Calculated properties

crystal	symmetry	functional	result
HfV2C2Si	P3m1	MACE-MPA-0 (machine-learned potential)	volume 12 A^3/atom
Re3MoO12	Im-3m	MACE-MPA-0 (machine-learned potential)	compression modulus 209 GPa